{"formula": "tetragonal (P42/nmc) HfO2 with Mg on 3.12% of the cation sites and Mo on 3.12% of the cation sites", "case": "stress-free, one quasi-random Hf30MgMoO64 cell", "xc": "HSE06 hybrid DFT", "remark": "the same calculation in r2SCAN+rVV10 missed its lab check; the tetragonal cell is distorted, and is tetragonal only on average; the cell is held, and may deform if free", "mean static dielectric constant at fixed strain": 43.2, "lowest principal static dielectric constant at constant strain": 19.3, "intermediate principal component of the static permittivity tensor (clamped)": 53.5, "largest eigenvalue of the static dielectric tensor at fixed strain": 56.9}
{"formula": "rock-salt MgO supercell with 12 of its 16 Mg atoms replaced by Be", "case": "lowest arrangement found, stress-free, space group C2/m, pseudocubic axes a ≤ b ≤ c", "xc": "DFT-LDA", "remark": "not checked against measurements; the rock-salt cell is probably only metastable; the structure is a saddle, not a minimum", "a [Å]": 3.697, "b-axis length [Å]": 3.697, "lattice constant c [Å]": 4.054, "V/f.u. [Å3]": 13.85, "maximum deviation of the cell angles from 90° [deg]": 0.5}